Computed values

r²SCAN gives Au2Ag [Pnma] a density of states within about 0.4 eV of the Fermi level of 0.250 states/eV per atom.
GGA-PBEsol predicts that Sn2In3Ag3Cu4 [Cm] has a density of states within about 0.4 eV of the Fermi level of 0.357 states/eV per atom.
MACE-MPA-0+D3(BJ) (machine-learned potential) predicts that a sheet of LiZnCl3 [C2/m] (1 layer) has a formation energy of -1.6 eV per atom.
GGA-PBEsol predicts that the (110) surface of TaRuO4 [I41md] (4.8 Å film) has a surface energy of 1.6 J/m².
vdW-DF3-opt1 gives AlZr4 [I4/m] a calculated band gap of 0.0 eV.
HSE06 gives the Au(Hg) defect (next to 4 Te) in Hg5SeTe4 [I-4] (substitution level 1/15) a calculated gap between filled and empty levels of 0.000 eV.
GGA-PBEsol gives the Sc(Co) defect in beta-Co (substitution level 1/27) a substitution energy of 0.0 eV.
PET-OMat-S+D3(BJ) (machine-learned potential) predicts that a 2D sheet of InBiTe3 [P2_1/m] (2-layer) has a cleavage energy of 0.3 J/m².
HSE06 predicts that the WTa11(0 1 0) surface [Cmmm] (6.9 Å thick film) has a work function of 4.9 eV.
TM gives RhZr6Sb2 [P31m] a density of states within about 0.4 eV of the Fermi level of 0.811 states/eV per atom.
HSE06 predicts that Ag substituting for In in YCo2In [Pmma] (1 in 8) (remark: doubtful: it includes the strain energy of another functional's geometry) has a substitution energy of 0.2 eV.
PET-OMat-S+D3(BJ) (machine-learned potential) gives ZnCd3STe3 [Amm2] a volume of 30 Å³ per atom.
vdW-DF-C09 gives the Ba(La) defect in Hf2CuLaN4 [Cmcm] (substitution level 1/6) (remark: doubtful: it includes the strain energy of another functional's geometry) a substitution energy of 2.4 eV.
HSE12s gives the (010) surface of ScHfAu4 [C2/m] (3.5 Å film) a work function of 4.2 eV.
r²SCAN gives the (010) surface of Rb2AgCl7 [C2/m] (6.9 Å film) a calculated band gap of 1.1 eV.
HSE06 gives the (11-20) surface of MnFe2Ni [P3m1] (3.7 Å film) (remark: doubtful: the cells may differ in a second way, such as a distortion that only some of them made, so their differences needn't come from the stated change) a work function of 3.5 eV.